First-principles data

Na$_2$PdH$_2$ [I4/mmm, No. 139] | linear response in PBEsol | electron-phonon coupling λ: 0.13
LiRaCl3 [P4/mbm] | r2SCAN+rVV10 | formation energy: -2.6 eV/atom
CsHgP [Cmcm] | r2SCAN+rVV10 | formation energy: -0.4 eV/atom
Cr5B3 [I4/mcm], compare: mixture | PBEsol against the same mixture | energy in PBEsol above the mixture of its competing phases: -27 meV per atom
ScHfZr$_2$ [P$\bar{6}$m2, No. 187] | r²SCAN | volume: 23 Å³/atom
Pr2CuIn [Fm-3m] | r²SCAN | formation energy: -0.3 eV/atom
TlAgHfTe$_3$ [Cmcm, No. 63] | r²SCAN | density: 8.11 g/cm³ | energy above competing phases: 42 meV/atom | cohesive energy: 3.62 eV/atom
Zr$_2$PbC MAX phase | r2SCAN+rVV10, from the optical spectrum | plasma energy of the free electrons: 4.94 eV